{"compound": "Au4Ag3Cd2", "space_group": "C2/m, no. 12", "method": "r²SCAN", "E_form [eV per atom]": -0.15}
{"compound": "wurtz-stannite Ag2HgGeS4", "space_group": "Pmn21, no. 31", "method": "r²SCAN", "E_form [eV per atom]": -0.30}
{"compound": "BaY2O2", "space_group": "I4/mmm", "method": "r²SCAN+rVV10", "E_form [eV per atom]": -2.54}
{"compound": "Ag4AlGa", "space_group": "P321, no. 150", "method": "HSE06", "E_form [eV per atom]": -0.06}
{"compound": "CaAlSiN3", "space_group": "P21", "method": "r²SCAN", "E_form [eV per atom]": -1.53}
{"compound": "VMnRuCo", "space_group": "F-43m, no. 216", "method": "PET-OMat-S (machine-learned potential)", "E_form [eV per atom]": -0.10}
{"compound": "In8Te2Se3S3", "space_group": "Cm", "system": "sheet, 1 layer", "method": "r²SCAN+D3(BJ)-ATM", "E_form [eV per atom]": -0.57}
{"compound": "GeO (germanium(II) oxide)", "space_group": "Pca21, no. 29", "expt.": "GeO (phase not stated): formation enthalpy = -62.6 kcal/mol (298.15 K, brown form)", "method": "SevenNet-0 (machine-learned potential)", "remark": "doubtful: it includes the strain energy of another functional's geometry", "E_form [eV per atom]": -1.26}
{"compound": "CoNi2Te2", "space_group": "Ibam, no. 72", "method": "MS-B86bl", "remark": "doubtful: it includes the strain energy of another functional's geometry", "E_form [eV per atom]": -0.12}
{"compound": "NbMnCoGa", "space_group": "F-43m", "method": "MACE-MPA-0 (machine-learned potential)", "E_form [eV per atom]": -0.24}
{"compound": "YAgZrS4", "space_group": "Imma", "method": "PET-OMat-S (machine-learned potential)", "E_form [eV per atom]": -1.46}
{"compound": "Al2SbAs", "space_group": "Cmmm, no. 65", "method": "PBEsol", "E_form [eV per atom]": -0.19}
{"compound": "LaYSiO5", "space_group": "Pc", "method": "HSE06", "E_form [eV per atom]": -3.47}
{"compound": "Hg3Mg6Se4S2Te3", "space_group": "Cm, no. 8", "method": "r²SCAN", "E_form [eV per atom]": -0.99}
{"compound": "TaW3Mo4", "space_group": "Immm, no. 71", "method": "PBEsol", "E_form [eV per atom]": -0.06}
{"compound": "Hf4CN3", "space_group": "P-3m1, no. 164", "method": "HSE06", "remark": "doubtful: it includes the strain energy of another functional's geometry", "E_form [eV per atom]": -1.53}
{"compound": "Ti4IrCu", "space_group": "P4/mmm, no. 123", "method": "LDA", "remark": "doubtful: it includes the strain energy of another functional's geometry", "E_form [eV per atom]": -0.39}
{"compound": "NaRhS2", "space_group": "P-3m1", "method": "r²SCAN+rVV10", "remark": "doubtful: it includes the strain energy of another functional's geometry", "E_form [eV per atom]": -0.99}
{"compound": "SnSi8C", "space_group": "Cm", "method": "mBEEF", "remark": "doubtful: it includes the strain energy of another functional's geometry", "E_form [eV per atom]": 0.21}
{"compound": "ZrSnO4", "space_group": "I41/a, no. 88", "method": "mBEEF", "E_form [eV per atom]": -2.71}
{"compound": "Ca2Ag3In2", "space_group": "C2/m", "method": "r²SCAN", "E_form [eV per atom]": -0.34}
{"compound": "CaMg5As4", "space_group": "P-3m1, no. 164", "method": "HSE06", "E_form [eV per atom]": -0.90}
{"compound": "Ca3Ag3As2Sb", "space_group": "P-62m", "method": "r²SCAN", "E_form [eV per atom]": -0.88}
{"compound": "In4Ga", "space_group": "P-1", "method": "PBEsol", "E_form [eV per atom]": 0.02}